Task: estimate the DFT-PBEsol result for the (100) surface of Cd2SeTe (space group P4/nmm) (6.2 Å film).
Answer: calculated VBM–CBM gap 0.00 eV

Task: estimate the DFT-HSE06 result for Ta$_4$Ru$_5$Co (space group C2/m).
Answer: calculated VBM–CBM gap 0.00 eV